DFT results

| Compound | Symmetry | System | Functional | Remark | Result |
|---|---|---|---|---|---|
| Ta3B4 | Immm | averaged over orientations, single crystal with fully diffuse surfaces | PBEsol + a Boltzmann size-effect model | not checked against measurements; its bulk resistivity comes from a calculation that missed its lab check | square-wire resistivity at 295 K (5 nm wide) 29.5 μΩ cm; square-wire resistivity at 295 K (10 nm wide) 19.2 μΩ cm; square-wire resistivity at 295 K (20 nm wide) 13.9 μΩ cm; square-wire resistivity at 295 K (50 nm wide) 10.8 μΩ cm |
| Nb5B6 | Cmmm, no. 65 | top-surface normal (011), J ∥ [100], single crystal, p = 0, b > a setting | r2SCAN + a Boltzmann size-effect model | not checked against measurements; its bulk resistivity comes from a calculation that missed its lab check | square-wire resistivity at 295 K (5 nm wide) 31.8 μΩ cm; square-wire resistivity at 295 K (10 nm wide) 21.2 μΩ cm; square-wire resistivity at 295 K (20 nm wide) 15.8 μΩ cm |
| AlLuSi | Cmcm, no. 63 | (100) single crystal, transport along [001], fully diffuse surface scattering (p = 0) | r2SCAN + a Boltzmann size-effect model | not checked against measurements; its bulk resistivity comes from a calculation that missed its lab check | square-wire resistivity at 295 K (5 nm wide) 55.9 μΩ cm; square-wire resistivity at 295 K (10 nm wide) 34.2 μΩ cm; square-wire resistivity at 295 K (20 nm wide) 23.3 μΩ cm |
| monoclinic cobalt monogermanide | - | (111) single crystal, transport along [1-10], fully diffuse surface scattering (p = 0) | r2SCAN + a Boltzmann size-effect model | not checked against measurements; its bulk resistivity comes from a calculation that missed its lab check | square-wire resistivity at 295 K (5 nm wide) 130 μΩ cm; square-wire resistivity at 295 K (10 nm wide) 87.1 μΩ cm; square-wire resistivity at 295 K (20 nm wide) 65.6 μΩ cm |
| CaAu2 | Imma | (111) top surface, current along [1-10], single crystal with fully diffuse surfaces | r2SCAN + a Boltzmann size-effect model | not checked against measurements; its bulk resistivity comes from a calculation that missed its lab check | square-wire resistivity at 295 K (5 nm wide) 58.4 μΩ cm; square-wire resistivity at 295 K (10 nm wide) 36.4 μΩ cm; square-wire resistivity at 295 K (20 nm wide) 25.3 μΩ cm |